DFT results

With vdW-DF3-opt1, we obtain for the (001) surface of Ti3Rh in Cmcm (4.4 Å film) (remark: doubtful: it includes the strain energy of another functional's geometry) a surface energy of 2.17 J/m2.